{"formula": "Sc₂ZnGeO₅", "sg": "P3m1", "xc": "B3PW91", "strong-absorption onset (α = 10 μm⁻¹) [eV]": 4.021, "reflectivity at 589 nm [%]": 15.69, "index of refraction n for 589 nm light": 2.312, "Im(ñ) at 589 nm": 0.000, "index of refraction n for 193 nm light": 2.777, "Im(ñ) at 193 nm": 1.067}
{"formula": "rhombohedral LaAlO₃", "sg": "R3̄c", "case": "+4.5% shear strain between [0001] and [11-20]", "xc": "HSE06", "strong-absorption onset (α = 10 μm⁻¹) [eV]": 6.227, "reflectivity at 589 nm [%]": 11.66, "index of refraction n for 589 nm light": 2.037, "Im(ñ) at 589 nm": 0.000, "index of refraction n for 193 nm light": 2.761, "Im(ñ) at 193 nm": 0.306, "observed": "unstrained LaAlO3 (R-3c): refractive index 2 (single crystal, at 611 nm)"}